Calculated properties

[r2SCAN] β-Si3N4 in P63/m, Al on Si's site next to C on N's site, charge 0, on the N site with 3 Si at 1.73 Å, atom: N with 2 Si at 1.66 to 1.68 Å and 1 Al at 1.82 Å, 1.8 Å from the defect: Bader charge of N (ground state) = -2.31 e, change in the Bader charge of N (from the perfect crystal) = 0.00 e